Simulation summary

| Formula | Symmetry | Method | Remark | Energy of mixing from Sb2Te3 and Sb2Se3 in the R-3m structure [meV/atom] |
|---|---|---|---|---|
| ordered Sb2Te0.5Se2.5 | Cm, #8 | LDA | doubtful: it includes the strain energy of another functional's geometry | -3.279 |
| Sb2Te2Se | Cm, #8 | LDA | doubtful: it includes the strain energy of another functional's geometry | 10.86 |